1. amorphous Al$_2$O$_3$ with 7.2 OH/nm², tetrakis(dimethylamido)molybdenum adsorbed on a full inhibitor layer of aniline (bound by aniline + OH* → C6H6N* + H2O; 4.5 per nm²), 1.11 nm² of surface per supercell: HSE06-D3(BJ)//r²SCAN+rVV10 (remark: not checked against measurements; one patch of a glass that a learned potential made; the slab has a lower form) energy of molecular adsorption, with negative values meaning bound -0.71 eV
2. bare C54-TiSi2(001), MoCl5 adsorbed on a full inhibitor layer of butanal (bound by butanal → C4H7O* + H*; 3.8 per nm²), less one molecule per cell,, 1.57 nm² cell: optB88-vdW//r²SCAN+rVV10 (remark: not checked against measurements; a better pose may have been missed; the slab has a lower form) energy of molecular adsorption, with negative values meaning bound -1.96 eV
3. amorphous WO$_3$ with 4.1 OH/nm² (model of the native oxide on W), (dimethylamino)trimethylsilane adsorbed, 1.46 nm² of surface per supercell: optB88-vdW//r²SCAN+rVV10 (remark: not checked against measurements; one patch of a glass that a learned potential made) energy of molecular adsorption, with negative values meaning bound -1.01 eV
4. Cu2O(100) with 5.6 bridging OH per nm² (a model of copper's native oxide), HfCl4 adsorbed on a full inhibitor layer of ethanol (bound by EtOH + OH* → C2H5O* + H2O; 5.6 per nm²), less one molecule per cell,, 1.43 nm² cell: HSE06-D3(BJ)//r²SCAN+rVV10 (remark: not checked against measurements) energy of molecular adsorption, with negative values meaning bound -1.10 eV
5. amorphous MoO3 with 4.1 OH per nm² (a model of molybdenum's native oxide), HfCl4 adsorbed on a full inhibitor layer of aniline (bound by aniline + OH* → C6H6N* + H2O; 2.7 per nm²), less one molecule per cell,, 1.46 nm² cell: rev-vdW-DF2//r²SCAN+rVV10 (remark: not checked against measurements; one patch of a glass that a learned potential made) energy of molecular adsorption, with negative values meaning bound -1.14 eV
6. amorphous Si$_3$N$_4$, surface groups: 4.3 NH$_2$/nm² + 4.3 NH/nm², tetrakis(tert-butoxo)hafnium adsorbed, 2.33 nm² of surface per supercell: ωB97M-V//r²SCAN+rVV10 (remark: not checked against measurements; one patch of a glass that a learned potential made; the slab has a lower form) energy of molecular adsorption, with negative values meaning bound -1.70 eV
7. bare TiN(100), tetrakis(dimethylamido)hafnium adsorbed on a full inhibitor layer of aniline (bound by aniline → C6H6N* + ½ H2; 4.5 per nm²), less one molecule per cell,, 1.78 nm² cell: rev-vdW-DF2//r²SCAN+rVV10 (remark: not checked against measurements) energy of molecular adsorption, with negative values meaning bound -0.59 eV
8. amorphous TiO2 with 4.1 OH per nm², H2O adsorbed on a full inhibitor layer of ethanol (bound by EtOH + OH* → C2H5O* + H2O; 4.1 per nm²), 1.46 nm² cell: optB88-vdW//r²SCAN+rVV10 (remark: r2SCAN+rVV10 missed its lab check on layers' densities and losses; one patch of a glass that a learned potential made) energy of molecular adsorption, with negative values meaning bound -0.78 eV
9. SiOCH, modeled as methylated amorphous SiO$_2$ with 2.8 Si-CH$_3$ and 1.4 OH per nm², bis(cyclopentadienyl)ruthenium adsorbed, 1.45 nm² of surface per supercell: r²SCAN+rVV10 (remark: not checked against measurements; one patch of a glass that a learned potential made; the slab may have a lower form) energy of molecular adsorption, with negative values meaning bound -0.77 eV
10. clean Ru(0001) surface, dichlorobis(cyclopentadienyl)hafnium adsorbed on a full inhibitor layer of acetylacetone (enol) (bound by Hacac → C5H7O2* + ½ H2; 2.5 per nm²), less one molecule per cell,, 1.57 nm² of surface per supercell: rev-vdW-DF2//r²SCAN+rVV10 (remark: not checked against measurements) energy of molecular adsorption, with negative values meaning bound -0.89 eV
11. clean W(110) surface, SiH2I2 adsorbed on a full inhibitor layer of butanethiol (bound by BuSH → C4H9* + S* + ½ H2; 2.7 per nm²), less one molecule per cell,, 1.48 nm² of surface per supercell: rev-vdW-DF2//r²SCAN+rVV10 (remark: not checked against measurements) energy of molecular adsorption, with negative values meaning bound -2.90 eV
12. bare Mo(110), MoO2Cl2 adsorbed on a full inhibitor layer of trimethoxy(phenyl)silane (bound by SiPh(OMe)3 → SiC9H13O3* + ½ H2; 1.3 per nm²), 1.54 nm² cell: r²SCAN+rVV10 (remark: not checked against measurements) energy of molecular adsorption, with negative values meaning bound -4.85 eV
13. amorphous HfO2 with 6.7 OH per nm², Mo(CO)6 adsorbed, 1.19 nm² cell: ωB97M-V//r²SCAN+rVV10 (remark: not checked against measurements; one patch of a glass that a learned potential made) energy of molecular adsorption, with negative values meaning bound -0.81 eV
14. amorphous Ta2O5 with 4.7 OH per nm², H2O adsorbed on a full inhibitor layer of trimethoxy(propyl)silane (bound by Si(nPr)(OMe)3 + H* → SiC5H13O2* + CH4O; 1.6 per nm²), 1.27 nm² cell: rev-vdW-DF2//r²SCAN+rVV10 (remark: r2SCAN+rVV10 missed its lab check on layers' densities and losses; one patch of a glass that a learned potential made; the slab has a lower form) energy of molecular adsorption, with negative values meaning bound -0.50 eV
15. clean Cu(111) surface, bis(ethylcyclopentadienyl)ruthenium adsorbed on a full inhibitor layer of pyridine (bound by pyridine → C5H4N* + ½ H2; 4.7 per nm²), less one molecule per cell,, 1.48 nm² of surface per supercell: optB88-vdW//r²SCAN+rVV10 (remark: not checked against measurements) energy of molecular adsorption, with negative values meaning bound -1.12 eV
16. AlN(0001), with NH2 on three in four of the top Al atoms and NH3 on the rest, butanethiol adsorbed, 1.00 nm² cell: rev-vdW-DF2//r²SCAN+rVV10 (remark: not checked against measurements; the polar slab has an unscreened field) energy of molecular adsorption, with negative values meaning bound -0.48 eV